AlN, Ge_Al-S_N associate, net charge 0 e by DFT (r2SCAN) (remark: such values missed their lab check, which had only other elements) -> Al 2p binding energy shift from the defect-free crystal in the initial-state approximation, for one atom 3.0 Å from the defect centre (lower value of 2 site types at this distance) 0.08 eV, initial-state Al 2p core-level binding energy shift relative to the pristine crystal, averaged over 3 atoms at 3.0 Å from the defect center (higher value of 2 inequivalent site types at that distance) 0.35 eV, initial-state contribution to the Al 2p XPS binding-energy shift from the pristine crystal, averaged over 2 atoms 3.4 Å from the defect centre 0.04 eV, initial-state contribution to the Al 2p XPS binding-energy shift from the pristine crystal, averaged over 2 atoms 3.5 Å from the defect centre -0.10 eV